* Ni2LaBaAs2 [P-3m1], Pb_As defect, 1 in 8: PBEsol substitution energy 2.16 eV
* ordered In0.875Al0.125As0.625Sb0.375 [Pm], Te_As defect (site 1 of 5), 1 in 10: mBEEF (remark: doubtful: it includes the strain energy of another functional's geometry) substitution energy 0.35 eV
* AuV4C2S [P-6m2], Fe_V defect (site 2 of 2), 1 in 16: PET-OMat-S (machine-learned potential) substitution energy 1.28 eV
* AlTi2C MAX phase, Ca_Ti defect, 1 in 16: r2SCAN substitution energy 3.42 eV
* Bi2Pd3S2 [I213], Sn_Bi defect, 1 in 8: BEEF-vdW (remark: doubtful: it includes the strain energy of another functional's geometry) substitution energy -0.22 eV
* SnLaMg [P63/mmc], Ag_Mg defect, 1 in 12: r2SCAN substitution energy -0.08 eV
* Cu2AgPS4 [Pmn21], Pb_Ag defect, 1 in 4: vdW-DF3-opt1 (remark: doubtful: it includes the strain energy of another functional's geometry) substitution energy 0.81 eV
* Ga4CoRuSc3 [P3], Al_Ga defect (4-fold site), 1 in 12: r2SCAN substitution energy 0.02 eV
* ordered Sn0.1Si0.9 [Cm], In_Si defect (site 4 of 5), 1 in 45: BEEF-vdW (remark: doubtful: it includes the strain energy of another functional's geometry) substitution energy 1.16 eV
* InGa5N2As4 [Pm], Bi substituting for As (site 3 of 4), 1 in 8: HSE06 (remark: doubtful: it includes the strain energy of another functional's geometry) substitution energy 1.55 eV
* AlCuTi [I4mm], Zn_Cu defect, 1 in 9: r2SCAN substitution energy 0.09 eV
* cubic SnNb3, Ta_Nb defect, 1 in 24: HSE06 (remark: doubtful: the cells may differ in a second way, such as a distortion that only some of them made, so their differences needn't come from the stated change) substitution energy 0.01 eV
* Ru2VSi [P4/mmm], Cr_V defect, 1 in 8: SevenNet-l3i5 (machine-learned potential) (remark: doubtful: it relaxed to a cell whose proportions differ from the given one's by over 8%) substitution energy 0.26 eV
* TiMoAuAl [Pmmm], Nb substituting for Ti, 1 in 8: r2SCAN substitution energy 0.52 eV
* hexagonal CoMnGe [P63/mmc], Au_Mn defect, 1 in 12: r2SCAN+rVV10 substitution energy 1.60 eV
* ZrBi2SrO6 [R3], Sb_Bi defect (site 2 of 2), 1 in 8: MACE-MPA-0 (machine-learned potential) substitution energy -0.13 eV